DFT results

compound  symmetry  case  theory  remark  result
PrGeBi (021) surface  Cmcm  -  r2SCAN+rVV10  -  E_surf 0.80 J/m2
Th2Fe3B6  Cmmm  (221) surface, no spin  r2SCAN  -  E_surf 2.03 J/m2
Al2Ge2O7  C2/c  -  r2SCAN+rVV10 for the defects, against the other code's G0W0 band edges  -  Fermi-level limit for hole doping measured upward from the one-shot GW valence band top 2.76 eV; depth of the n-type pinning level below the G₀W₀ quasiparticle CBM 1.76 eV
Hf3Zn3N (100) surface  Fd-3m  -  PBEsol  -  E_surf 2.15 J/m2
RbCu3S2  C2/m  -  r2SCAN  -  volume per atom 18.6 Å³/atom
PdPS  Pbcn  (100) surface  r2SCAN+rVV10  -  E_surf 0.24 J/m2
Ba8Ca7HgMo8F56  P1  -  r2SCAN+U  the magnetic order is undecided  highest magnetic moment on any atom 1.73 Bohr magnetons; magnetization 0.23 T; energy gain of the FM state over the most stable alternative spin configuration 0.0 meV per magnetic atom
Ti3Se4 (10-10) surface  P63/m  slab: large  RPBE  -  DFT-RPBE adsorption energy E_ads of H -1.17 eV
Ca26CrF54  Immm  -  r2SCAN  the magnetic order is undecided  highest magnetic moment on any atom 3.26 Bohr magnetons; magnetization 0.04 T
YMnB (001) surface  P4/nmm  -  the study of adsorption in BEEF-vdW (on RPBE's structures)  -  BEEF-vdW error estimate for E_ads(O) 0.35 eV
SrMg2Ga2N4  Cm  -  HSE06  -  net magnetization 0.00 μB per atom
Li2ZnGeO4  Pc  start: r²SCAN  G0W0 from r2SCAN  -  minimum direct band gap E_g (G0W0 on r2SCAN) 6.19 eV; minimum direct gap minus fundamental gap from G0W0 on top of r2SCAN 0.00 eV
Ag6SiO4(SO4)  I41/amd  -  r2SCANh  -  net magnetization 0.00 μB per atom
zinc-blende MgTe  -  -  r2SCAN+rVV10  -  rigidity modulus 13 GPa; E 36 GPa
Ba3WN4  Pbca  face: (1 0 2)  a learned potential, on slabs that it relaxed and DFT didn't  -  weighted surface energy ⟨γ⟩ from the Wulff construction (slabs optimised with an ML potential, not with DFT) 0.76 J/m2; Wulff area fraction of the main facet family from slabs relaxed with a machine-learning potential but not with DFT 49 %; equilibrium morphology flatness from MLFF-optimised slabs without DFT re-optimisation 1.178; elongation of the Wulff construction from slabs optimized with a machine learning interatomic potential but not with DFT 1.17; sphericity Ψ of the Wulff construction from slabs optimized with a machine-learned interatomic potential and not with DFT 0.87; A({102})/A_total in the Wulff construction (slabs relaxed by MLIP only, not DFT) 9 %
Ti6Sn2P  P-62m  -  r2SCAN  -  ΔE_f -0.67 eV atom⁻¹